Computed values

- amorphous indium-gallium oxide (2:1 In:Ga), In atom (bonded to 6 O; 3.84 Å from the defect) at an O vacancy holding one H (charge -1; as H on metal; the missing O was bonded to 3 In and 1 Ga; nearest metals In at 1.9 Å, Ga at 2.1 Å, In at 2.1 Å, In at 2.6 Å and In at 3.3 Å): r2SCAN (remark: such values missed their lab check, which had only other elements; a learned potential made the glass; the structure isn't a minimum in HSE06; it may ionize in a larger cell; metals trap two of the electrons, and in HSE06 such forms are almost never as stable as charge +1) QCC C_Q for In-115 245 MHz, asymmetry parameter of the nuclear quadrupole interaction 0.47
- wurtzite AlN with Mg on 6.25% of the cation sites and W on 2.08% of the cation sites, stress-free, one quasi-random Al44Mg3WN48 cell, lowest unconstrained path found for polarization reversal in 48 formula units: HSE06 on r²SCAN+rVV10 geometries (remark: not checked against measurements) polarization reversal barrier 73.4 meV per formula unit
- MgO, Zr_Mg, charge 0, spin 1, about D4h symmetry, nucleus: O with 6 Mg at 2.08 to 2.12 Å, 4.73 Å from the atom with the most spin, mean of 8 alike: HSE06 ¹⁷O A-tensor eigenvalue of smallest magnitude -0.36 MHz, ¹⁷O HFC principal value Aii (second largest in magnitude) -0.37 MHz, largest-magnitude principal value of the ¹⁷O hyperfine tensor -0.75 MHz, A_iso^core(¹⁷O) 0.02 MHz
- monoclinic ZrO2 (P21/c), interstitial C, net spin 1 μB at charge -3 and 0 μB at charge -4, in a metastable form at charge -4: r2SCAN (remark: one charge is never the lowest (negative U); the same atoms are lower as another defect; the host also self-traps holes; such barriers missed their lab check, and real ones can be far lower) non-radiative hole-capture barrier by Marcus theory, starting from charge state -4 1.16 eV
- amorphous InGaZnO4 with a low mass density of 5.24 g cm⁻³, Ga atom (bonded to 4 O; 3.42 Å from the defect) at an O vacancy with one H 2.5 Å away (charge -1; as H on metal; the missing O was bonded to 1 In and 2 Zn; the metals nearest to the vacant site are Zn at 1.2 Å, In at 1.9 Å, Zn at 2.8 Å, Ga at 3.1 Å and Ga at 3.4 Å): r2SCAN (remark: such values missed their lab check; a learned potential made the glass; metals trap two of the electrons, and in HSE06 such forms are almost never as stable as charge +1) ⁷¹Ga quadrupolar coupling constant C_Q -12.7 MHz, asymmetry parameter of the nuclear quadrupole interaction 0.17
- one Sc atom filling a single Mo vacancy 2.4 Å beneath the Si-terminated (110) facet of Mo3Si: BEEF-vdW on rescaled rev-vdW-DF2 geometries (remark: the same calculation in rev-vdW-DF2 missed its lab check on pure metals) E_sub (Sc replacing Mo, solid Sc and Mo as references) 0.27 eV, E_segr from a like site at 4.1 Å depth to this site (negative if exothermic) 0.29 eV
- chlorinated monoclinic-phase HfO2(-111), 2.3 nm⁻² terminal Cl plus 6.9 nm⁻² bridging Cl, recoil ejection of HfCl from the surface, HfCl kicked collectively along the outward normal, 5 Hf–O + 1 Hf–Cl bonds to the surface, Hf depth 2.30 Å below the top atom, cell area 1.31 nm², 0 K: PBEsol on r²SCAN geometries (remark: not checked against measurements) energy to remove a neutral HfCl fragment to infinity without any relaxation 19.04 eV
- diamond (C), Sn_C–C_i complex, most stable configuration of each charge state: DD-r²SCAN (remark: depends on the cell's size) relaxation volume in charge state -1 with the Fermi level at the valence band maximum 27.2 Å^3, V_rel (q = -1, EF = CBM) 26.3 Å^3, lower bound over defect orientations of the formation energy change per unit tensile biaxial strain in the (001) plane, charge -1, Fermi level at VBM -1643 meV/%, largest (most positive) strain derivative of the formation energy among defect orientations, (001) biaxial tension, charge state -1, Fermi level at the valence band maximum -975 meV/%, minimum ∂E_form/∂ε over orientations, uniaxial tension along [110] with lateral relaxation, charge state -1, Fermi level at Ev -887 meV/%, maximum strain derivative of the defect formation energy over orientations, uniaxial tension along [110], charge state -1, Fermi level at the VBM -428 meV/%
- amorphous 2:1:2 indium-gallium-zinc oxide, In atom (bonded to 5 O; 3.91 Å from the defect) at an O vacancy holding one H (charge -1; as H on metal; the missing O was bonded to 3 In and 1 Ga; nearest metals Ga at 1.8 Å, In at 2.2 Å, In at 2.4 Å, In at 2.5 Å and Ga at 3.4 Å): LAK on r²SCAN geometries (remark: such values missed their lab check, which had only other elements; a learned potential made the glass; it may ionize in a larger cell; metals trap two of the electrons, and in HSE06 such forms are almost never as stable as charge +1; the sign means little, as η is near 1) QCC C_Q for In-115 -166 MHz
- single Pt adatom on uncoated RuO2(110): rev-vdW-DF2 shortest distance to an Ru atom at the transition state of the lowest-barrier hop 2.32 angstrom, height h at the TS of the most favorable hop, above the top atom of the clean surface 1.20 angstrom, net Bader charge at the saddle point of the lowest-energy hopping path -0.12 e, adatom local spin magnetic moment, magnitude, by Hirshfeld analysis at the saddle of the minimum-barrier hop 0.22 Bohr magnetons
- bixbyite In2O3 (Ia-3), Si on In's site next to Zn on In's site, charge +1, spin 1/2, on the In site with 6 O at a mean 2.19 Å and the In site with 6 O at a mean 2.19 Å, about C1 symmetry, nucleus: In with 6 O at 2.14 to 2.41 Å, 2.19 Å from the atom with the most spin: PBEsol on HSE06 geometries (remark: a lower, rearranged state exists; the isotropic part lacks core polarization) ¹¹⁵In isotropic hyperfine constant -79.8 MHz, ¹¹⁵In dipolar hyperfine coupling T (A∥ = A_iso + 2T) 1.18 MHz
- clean rutile TiO2(110) slab, ordered monolayer of the carboxylic acid C13H10O2 (R-COOH → RCOO* + H*, R = biphenyl-4-yl, H* on a surface anion), 5.23 molecules/nm², 2 per cell: rev-vdW-DF2 (remark: this kind of calculation missed its lab check; sensitive to the slab's thickness; such changes were mostly too negative; not every molecule is bonded to the surface; protons moved, so the layer isn't quite the equation's product) WF shift vs. uncoated substrate (flat-band vacuum-level step) -2.50 eV
- Ti2AlN (P63/mmc), interstitial Cl, under 1 bar of Cl2, if no compound forms: RPBE on rescaled r²SCAN geometries (remark: not checked against measurements) log₁₀ ceq (dissolved Cl atoms per host atom, T = 100 °C) -37.4, log₁₀ ceq (dissolved Cl atoms per host atom, T = 400 °C) -23.1, log₁₀ ceq (dissolved Cl atoms per host atom, T = 800 °C) -16.4
- N vacancy near the interface of Si3N4 deposited on the polar faces of GaN, 3.9 Å into the GaN from its (0001) gallium-face interface with Si3N4 (interface 1): HSE06 (remark: one site in one model; a metastable level; this method missed its lab check) (+3/+2) charge transition level above the VBM of GaN 0.51 eV, (+2/+1) charge transition level above the VBM of GaN 0.42 eV
- isolated-molecule (gas-phase) reaction Al(CH3CH(CH3)O)(CH3)2 + HI → Al(CH3CH(CH3)O)(CH3)I + CH4: ωB97X-D3(BJ) r_Al–I (new bond in product 1) 2.46 angstrom, Mayer bond order of the first product's new aluminum–iodine bond 1.15, partial atomic charge (Hirshfeld) on Al in product 1 0.55 e, d(H–C) of the new bond in the second product 1.10 angstrom, Mayer bond order (MBO) of the newly formed H–C bond in the second product 1.00
- bare Pt(111), N atom (in C6H18N3Ti; bonded to 2 C and Ti) of the adsorbed product of the step Ti(NMe2)4 → Ti(NMe2)3* + NMe2*, coverage 0.94 per nm²: r²SCAN on r²SCAN+rVV10 geometries (remark: the program warned about the relaxation's electronic state; the product may have lower forms) ground-state q_Bader(N) -1.25 e, Bader charge on N in the core-hole state, including the charge of the hole -1.18 e, increase in the adsorbate's Bader electron population with the core hole (an overestimate of the charge transfer) 0.73
- α-cristobalite SiO2(101) with 2.4 OSiMe3 and 2.4 OH per nm², N atom (in a molecule with no bond to the surface; bonded to 2 C and Hf; one of 3 alike) of intact adsorbed HfCp(NMe2)3, coverage 0.61 per nm²: r²SCAN on r²SCAN+rVV10 geometries (remark: one of several forms of this termination) ground-state q_Bader(N) -1.31 e, Bader charge on N in the core-hole state, including the charge of the hole -1.20 e, increase in the adsorbate's Bader electron population with the core hole (an overestimate of the charge transfer) 0.05, max–min spread in initial-state N 1s chemical shifts among like atoms 0.15 eV
- Si, Te_Si–F_i complex, charge 0, spin 1/2, about C3v symmetry, nucleus: Te with 4 Si at 2.61 to 2.90 Å, part of the defect, 2.61 Å from the atom with the most spin: HSE06 (remark: the cell is far too small for this state; sensitive to the k-mesh; the isotropic part lacks core polarization; in a test radical the isotropic part was over 25% off the all-electron value) smallest-magnitude principal value of the ¹²⁵Te hyperfine tensor -1659 MHz, ¹²⁵Te hyperfine tensor eigenvalue middle in magnitude -1659 MHz, principal hyperfine constant A of ¹²⁵Te with the greatest absolute value -1779 MHz
- cubic WN (Pm-3m, #221), S_i, S kicks out one N and occupies its site, H2S and H2 partial pressures of 1 bar each, neglecting compound formation: RPBE on rescaled r²SCAN geometries (remark: not checked against measurements; the lowest interstitial has a host atom off its site, which may take a high barrier to reach; in the undisturbed crystal it would dissolve less, bind to vacancies more strongly and perhaps move faster) log₁₀ ceq (dissolved S atoms per host atom, T = 100 °C) -48.6, log₁₀ ceq (dissolved S atoms per host atom, T = 400 °C) -28.0, log₁₀ ceq (dissolved S atoms per host atom, T = 800 °C) -18.3
- hexagonal BN, N_B–V_B complex, at the measured lattice, charge 0, spin 1/2, about Cs symmetry, nucleus: B with 3 N at 1.38 to 1.55 Å, 3.7 Å from the atom with the most spin: HSE06 (remark: in a test radical the isotropic part was over 25% off the all-electron value) isotropic ¹¹B hyperfine coupling constant 5.79 MHz, b(¹¹B) (A∥ = a + 2b) 5.40 MHz
- amorphous gallium-zinc oxide (1:1 Ga:Zn), O atom (bonded to 2 Ga and 1 Zn; 3.20 Å from the defect) at an O vacancy (charge 0; the missing O was bonded to 1 Ga and 3 Zn; nearest metals Zn at 1.6 Å, Zn at 1.6 Å, Zn at 1.9 Å, Ga at 2.2 Å and Ga at 3.2 Å): HSE06 on r²SCAN geometries (remark: such values missed their lab check; a learned potential made the glass) ¹⁷O NMR quadrupolar coupling parameter C_Q 5.72 MHz
- reaction Ta(NH2)Cp2* → TaCp2* + NH2* on N-terminated ε-TaN(10-11): rev-vdW-DF2 length of the breaking Ta-N bond in the transition state 2.83 angstrom, ν‡ (magnitude of the imaginary frequency, fixed slab) 137 cm^-1, net atomic Bader charges summed over the adsorbate in the transition state -0.91 e, ZPVE correction to the forward barrier height -0.02 eV
- Nb/Rh(110) (single adatom): r²SCAN+rVV10 (remark: this method missed its lab check on metal adatoms; the adatom is metastable, as it's lower once it enters or rearranges the surface; the slab's magnetism may be an artefact) adsorption energy referenced to the isolated gas-phase atom (negative if bound) -7.359 eV
- subsurface B_i in NbSi2(10-12) (Si termination), B in its lowest-energy position at 2.15–4.3 Å depth, 1.0 atoms nm⁻²: BEEF-vdW on rescaled rev-vdW-DF2 geometries (remark: the same calculation in rev-vdW-DF2 missed its lab check on pure metals) boron absorption energy (gas reference: BH3 minus 3/2 H2, negative for exothermic uptake) -0.57 eV, energy relative to adsorbed B 0.44 eV